compound, symmetry, functional, hyperbolic spectral bandwidth Δ(ħω) [eV], average imaginary part of the interband relative permittivity (800–2500 nm)
orthorhombic Y₂Ni₂Cu, "Immm, orthorhombic", r²SCAN, 0.00, 38
La3Y2In3, Immm, r²SCAN, 0.00, 33
orthorhombic YZrAg, "Cmcm, orthorhombic", r²SCAN, 0.00, 37
trigonal Ni₂RhZn₆, "P3̄m1, trigonal", r²SCAN, 0.00, 35
Y5CuSe4, C2/m, r²SCAN, 0.00, 28
monoclinic La₂IrGa, "P2₁/m, monoclinic", r²SCAN, 0.00, 45
Ba2MgPt4Sn3, P-4m2, r²SCAN, 0.00, 31
orthorhombic Y₄Cu₃Ag, "Pmmm, orthorhombic", r²SCAN, 0.00, 29
LaRh2Al9, I41/amd, r²SCAN, 0.00, 48
monoclinic Ba₃Mg₇In₂, "P2/m, monoclinic", r²SCAN, 0.00, 32
rhombohedral BaPdGaAl, "R3m, rhombohedral", r²SCAN, 0.00, 23
rhombohedral Ca₂Pd₁₇, "R3̄m, rhombohedral", r²SCAN, 0.00, 51
hexagonal MnFe₃, "P6̄m2, hexagonal", r²SCAN, 0.00, 21
hexagonal Y₃Ga₄Ge₂, "P6̄2m, hexagonal", r²SCAN, 0.00, 50
orthorhombic La₂Al₃Sn₃, "Pmmm, orthorhombic", r²SCAN, 0.00, 49
orthorhombic HfZn₃, "Cmcm, orthorhombic", r²SCAN, 0.00, 28
tetragonal CuInGa₅, "P4/mmm, tetragonal", r²SCAN, 0.00, 82
monoclinic La₄SiAsTe₂, "P2/m, monoclinic", r²SCAN+rVV10, 0.00, 3.2
tetragonal YCuAsO, "P4/nmm, tetragonal", r²SCAN, 0.66, 7.6
tetragonal YPd₂Cu, "I4/mmm, tetragonal", r²SCAN, 0.00, 16
hexagonal SrPd₂Al, "P6₃/mmc, hexagonal", r²SCAN, 0.00, 15
tetragonal DyNi₁₀Si₂, "P4/nmm, tetragonal", r²SCAN, 0.00, 50
tetragonal CuZn₂MnS₄, "I4̄2m, tetragonal", r²SCAN, 0.00, 4.6
rhombohedral KAmSe₂, "R3̄m, rhombohedral", r²SCAN+rVV10, 0.17, 1.7